Simulation summary

* Cs6PbF8 (space group R-3): DFT (r2SCAN) electron band mass 1.40 m_e
* WMoTeSe3 (space group P3m1): r2SCAN+rVV10 electron band mass 0.77 m_e